Simulation summary

We ran PBEsol on a (001) film of NbRhPt3 (~8 Å thick ({110} of the parent tetragonal lattice), outermost Nb replaced by Ta) and found that its calculated electronic band gap is 0.00 eV.
We ran r2SCAN+SOC on a Ti5InBi2(101) slab in I4/mcm, no. 140 (12.0 Å thick layer) and found that its calculated electronic band gap is 0.00 eV.
When a CaAuAs(11-20) slab in P6_3mc, no. 186 (6.6 Å thick layer) is calculated with HSE06, the calculated electronic band gap is 1.86 eV.
When a La2IrRhB2N2(001) slab in P-4m2, no. 115 (7.5 Å thick layer) is calculated with MGGAC, the calculated electronic band gap is 0.00 eV.
We ran TASK on an Y2Sc5N7(100) slab in C2/m, no. 12 (10.2 Å thick layer) and found that its calculated electronic band gap is 1.31 eV.
We ran HSE06 on MgHfNiCu in F-43m, no. 216 and found that its calculated electronic band gap is 0.00 eV.
When a Sr2La4Sn3O2(101) slab in I4/mmm, no. 139 (4.8 Å thick layer) is calculated with HSE06, the calculated electronic band gap is 0.22 eV.
When a Ca4IrZn(001) slab in C2/c, no. 15 (5.5 Å thick layer) is calculated with HSE06, the calculated electronic band gap is 0.00 eV.
When a Zr6PdSe2(10-10) slab in P-62m, no. 189 (19.3 Å thick layer) is calculated with HSE06, the calculated electronic band gap is 0.00 eV.
When a Hf4VN4(110) slab in I4/m, no. 87 (14.6 Å thick layer) is calculated with PBEsol, the calculated electronic band gap is 0.00 eV.
When a Ni5In3Sn2(110) slab in Cmcm, no. 63 (7.9 Å thick layer) is calculated with HSE06, the calculated electronic band gap is 0.00 eV.
When Cs2ThI2Br4 in I4/mmm, no. 139 is calculated with HSE06, the calculated electronic band gap is 4.72 eV.